Computed values

Calculations on the aqueous equilibrium [Bi(NH3)(H2O)7]³⁺ + NH3 ⇌ [Bi(NH3)2(H2O)6]³⁺ + H2O with PBE0-D3(BJ)/SMD//B3LYP-D4 with 12 explicit outer waters (remark: the same calculation in ωB97M-V/SMD missed its lab check; the method's mean absolute error on like measurements is 2.2 log units) yield a log10 of the association constant at 25 °C of 2.9.
Calculations on the aqueous equilibrium [Cu(NH3)3(H2O)]⁺ + NH3 ⇌ [Cu(NH3)4]⁺ + H2O with r2SCAN-D4/SMD//B3LYP-D4 with 12 explicit outer waters (remark: the same calculation in ωB97M-V/SMD missed its lab check; the method's mean absolute error on like measurements is 1.9 log units) yield a log10 of the association constant at 25 °C of 0.2.